First-principles data

## CaZnSi (space group P63/mmc)
DFT-r2SCAN results
shear modulus: 49 GPa
Young's modulus: 116 GPa

## Heusler Ru2NbGa (space group Fm-3m)
DFT-r2SCAN results
shear modulus: 124 GPa
Young's modulus: 319 GPa

## Nb4VSi3 (space group I4/mcm, no. 140)
DFT-r2SCAN results
shear modulus: 118 GPa
Young's modulus: 296 GPa

## Li2As7Te12 (space group Cm)
DFT-r2SCAN results
shear modulus: 10 GPa
Young's modulus: 27 GPa

## MgHg2S3 (space group Imm2, no. 44)
r2SCAN+rVV10 results
shear modulus: 15 GPa
Young's modulus: 42 GPa

## BiCdO2I (space group P4mm, no. 99)
r2SCAN+D4 results
shear modulus: 11 GPa
Young's modulus: 31 GPa

## Tl2BaO2 (space group R-3m, no. 166)
r2SCAN+rVV10 results
shear modulus: 15 GPa
Young's modulus: 40 GPa

## BaSr3O4 (space group Pm-3m, no. 221)
DFT-r2SCAN results
shear modulus: 52 GPa
Young's modulus: 130 GPa

## NaGd2O2 (space group I4/mmm, no. 139)
r2SCAN+rVV10 results
shear modulus: 20 GPa
Young's modulus: 49 GPa

## OsInGaAl (space group Pmn21)
r2SCAN+rVV10 results
shear modulus: 74 GPa
Young's modulus: 186 GPa

## Li6YSb3 (space group R-3m, no. 166)
DFT-r2SCAN results
shear modulus: 33 GPa
Young's modulus: 79 GPa

## HfNb2O7 (space group Pa-3)
DFT-r2SCAN results
shear modulus: 27 GPa
Young's modulus: 70 GPa